DFT results

tetragonal Ga2GeTe (I-42d, no. 122) by DFT-r2SCAN -> ΔHf -0.24 eV atom⁻¹
orthorhombic HgInTl2 (Cmmm, no. 65) by DFT-r2SCAN -> ΔHf 0.02 eV atom⁻¹
ZrIrSb (F-43m) by DFT-r2SCAN -> ΔHf -1.11 eV atom⁻¹
ZrTi2O6 (P1) by DFT-r2SCAN -> ΔHf -3.43 eV atom⁻¹
tetragonal AgBaFS (P4/nmm, no. 129) by r2SCAN+rVV10 -> ΔHf -2.30 eV atom⁻¹
cubic CsGaO2 (Fd-3m, no. 227) by DFT-HSE06 -> ΔHf -1.80 eV atom⁻¹
monoclinic Cu2O2Pb (C2/c, no. 15) by r2SCAN+rVV10 -> ΔHf -0.81 eV atom⁻¹
LiTaNb2 (Cmmm) by DFT-r2SCAN -> ΔHf 0.17 eV atom⁻¹
LaRh3Zn2 (P6/mmm) by DFT-r2SCAN -> ΔHf -0.59 eV atom⁻¹
tetragonal Cd2Cs3F7 (I4/mmm, no. 139) by optB86b-vdW -> ΔHf -2.64 eV atom⁻¹
NbCo2B (Pnma) by DFT-r2SCAN -> ΔHf -0.34 eV atom⁻¹
trigonal LuO4Y (P3m1, no. 156) by r2SCAN+rVV10 -> ΔHf -3.14 eV atom⁻¹